Calculated properties

* NaLuSe2 [#166]: DFT-r2SCAN crystallographic density Dx 6.02 g/cc, ΔE vs. competing phases -148 meV atom⁻¹, cohesive energy per atom 4.55 eV per atom
* TlBiSn2S6 [#31]: DFT-HSE06 computed lowest direct bandgap 1.80 eV
* Fe2AlB2 [#65], transition: Curie: r²SCAN linear response TC^MFA (linear response) 891 K, Curie-Weiss temperature from linear response 891 K, magnon band width W_mag (linear-response method) 791 meV
* Si2H3F5 [#160]: optB86b-vdW magnetic moment per atom 0.00 μ_B/atom
* CrWO3F3 [P1]: r²SCAN+U enthalpy of formation -2.62 eV per atom
* Li3GaH6 [#148]: DFT-r2SCAN crystallographic density Dx 1.83 g/cc, ΔE vs. competing phases 77 meV atom⁻¹, cohesive energy per atom 2.37 eV per atom
* bismuth oxysulphide [#139]: DFT-HSE06 computed E_gap 1.51 eV
* CuZnGaSe3 [#9]: DFT-r2SCAN enthalpy of formation -0.65 eV per atom
* Ba2SrHf2SnO9 [#164]: DFT-r2SCAN ε_elec from r2SCAN 4.15
* gold monochloride [#138]: r²SCAN+D4 V/N 24.9 Å³ per atom
* TlVF6 [#148]: HSE06 under pressure (with r²SCAN's cells and pressures) volume deformation potential aV of the smallest direct HSE06 gap 1.52 eV
* SiBPO6 [#1]: an optimally tuned hybrid computed E_gap 10.48 eV
* Pd3PbSbS2 [R-3m]: DFT-r2SCAN crystallographic density Dx 8.05 g/cc, DOS at EF 0.36 per eV per atom
* Ta5WSe3 [#59]: DFT-r2SCAN magnetic moment per atom 0.00 μ_B/atom
* Li7Ge2O6F3 [#36]: the Bethe-Salpeter equation (on r²SCAN's bands) lowest singlet exciton binding energy from the Bethe–Salpeter equation 1.101 eV, first bright exciton energy above S1 0.000 meV, E(first non-dark singlet) − E(S1) 0.000 meV, total oscillator strength of the first bright excitonic transition 0.81 per nm³, oscillator strength of the first bright exciton along its strongest polarization direction 2.4 per nm³, energy of the lowest singlet exciton relative to the lowest triplet 223.2 meV
* PbMnO3 [P1]: r²SCAN+rVV10 V/N 14.5 Å³ per atom
* ordered LiTa0.5Nb0.5O2 [#119]: DFT-r2SCAN crystallographic density Dx 7.90 g/cc, cohesive energy per atom 5.95 eV per atom, DOS at EF 0.23 per eV per atom
* NaTi2VO6 [C2/m], element: Na: r²SCAN+U average voltage for full Na extraction 2.26 V
* Ce3U2O10 [#166]: r²SCAN+U V/N 13.5 Å³ per atom
* Mg3P2 [P-3m1], start: r²SCAN: G₀W₀@r²SCAN smallest vertical quasi-particle gap at the G₀W₀ level with an r²SCAN reference 3.04 eV, Eg,dir − Eg (G0W0 on r2SCAN) 0.76 eV; vs measured: Mg3P2 (Ia-3): band gap = 1.6 eV (approximate value)
* BaCdSb [#12]: DFT-r2SCAN computed lowest direct bandgap 0.65 eV
* Sc2PdPt3Al2 [#224]: DFT-PBE V/N 16.3 Å³ per atom
* AlNb3O6 [#193]: DFT-r2SCAN V/N 10.9 Å³ per atom
* Hg3(BO3)2 [R-3c]: DFT-r2SCAN enthalpy of formation -1.42 eV per atom
* Os2VGa [#225]: DFT-r2SCAN magnetic moment per atom 0.00 μ_B/atom
* LiHoO2 [P21/c]: r²SCAN+rVV10 V/N 12.6 Å³ per atom
* CuNb4N5 [#187]: DFT-r2SCAN crystallographic density Dx 7.38 g/cc, ΔE vs. competing phases 192 meV atom⁻¹, cohesive energy per atom 6.30 eV per atom, DOS at EF 0.59 per eV per atom
* MnFe3Co4 [Im-3m]: DFT-PBE enthalpy of formation -0.06 eV per atom
* MnRu2Te [#225]: DFT-r2SCAN magnetic moment per atom 1.23 μ_B/atom
* CaLaMn2Ge4 [#119]: DFT-r2SCAN magnetic moment per atom 0.04 μ_B/atom
* Mn7O6Br2 [#115]: r²SCAN+U V/N 16.2 Å³ per atom
* HfZn [#221], (110) surface: DFT-r2SCAN specific surface energy 1.95 J/m²